| Formula | Symmetry | Case | Method | Lattice heat conductivity [W/(m K)] | Lattice thermal conductivity κl in the absence of isotopic disorder [W/(m K)] | Lattice thermal conductivity of a polycrystal with 100 nm grains [W/(m K)] | Thermal diffusivity α (lattice only) [mm²/s] | Heat capacity at constant volume (Cv) [MJ/(m³ K)] | Heat-capacity-weighted anharmonic phonon linewidth as a percentage of frequency |
|---|---|---|---|---|---|---|---|---|---|
| CuIn4AlSe8 | P-42m | at 600 K | r²SCAN+rVV10 | 1.4 | 1.4 | 0.99 | 0.89 | 1.52 | 4.0 |